Computed values

Compound  Space group  Case  Functional  Remark  Result
TiMnPd$_6$  No. 123  -  BEEF-vdW  -  net magnetic moment 0.56 μB per atom
Ag$_2$CdGeSe$_3$Te  No. 8  -1% axial strain in the [100] direction  HSE06  -  volume 27.9 Å³ per atom
MgCu2GeTe4  Amm2  -  SevenNet-l3i5 (machine-learned potential)  -  formation energy -0.25 eV per atom
AgCuBi  No. 139  -2.4% axial strain in the [100] direction  r2SCAN  -  lattice constant c 13.11 Å; density 10.53 g/cm³; mean distance to the nearest neighbour 2.725 Å; shortest distance from Ag to its first shell of neighbours 2.642 Å; longest distance from Ag to its first shell of neighbours 3.187 Å; mean transverse strain 0.768 %
TaZn$_7$  No. 225  [111] axis strained by +3%, remaining dimensions unchanged  PBEsol  -  density of states within about 0.2 eV of the Fermi level 0.294 states/eV per atom; uniaxial stress, positive in tension 5.370 GPa
ZrAu$_3$S$_4$  No. 215  -  PET-OMat-S (machine-learned potential)  without LO-TO splitting  highest zone-center phonon frequency 362 cm⁻¹
ZrRh6Al  P4/mmm  -  PBEsol  -  formation energy -0.58 eV per atom
praseodymium oxysulphide  No. 164  +1.5% equibiaxial strain in (11-20), other strain components zero  PBEsol  -  net magnetic moment 0.80 μB per atom